Pd3IrNb4Si4 in #6, neutral Pd_Nb (site 2 of 4), 24-atom host supercell; mBEEF; density of states within about 0.4 eV of the Fermi level: 0.499 states/eV per atom
La4O in #221, F_O, F doping level: 12.5%; r2SCAN+rVV10 (remark: doubtful); density of states within about 0.4 eV of the Fermi level: 1.041 states/eV per atom
Al8CuAgW2 in #149, neutral Va_W (next to 3 Ag and 9 Al), 36-atom host supercell; r2SCAN+SOC; density of states within about 0.4 eV of the Fermi level: 0.420 states/eV per atom
VMo3S7Te in #6, Br_S (site 7 of 7), 1 out of 14; optB88-vdW; density of states within about 0.4 eV of the Fermi level: 0.251 states/eV per atom